First-principles data

compound	space group	system	method	remark	substitution energy [eV]
InGaSeTe	R3m	Bi substituting for Se, under +1% of biaxial strain in the (0001) plane (on the ordered crystal's own axes), 1 in 7	PBEsol+D3	doubtful: it includes the strain energy of another functional's geometry	0.91
ferroelectric LiO3Ta	-	Nb_Ta, 1 of 8 replaced	DFT (PBEsol)	-	0.58
NbMo3C2N2	P3m1	P substituting for C (next to 6 Mo), 1 in 8	DFT-LDA	doubtful: it includes the strain energy of another functional's geometry	0.33
LaRuSi	P4/nmm	Fe substituting for Ru, 1 in 8	SCAN	doubtful: it includes the strain energy of another functional's geometry	1.21